Computed values

* ZnSn$_2$Cl$_6$ (P1, #1): DFT-r2SCAN calculated E$_g$ 3.5 eV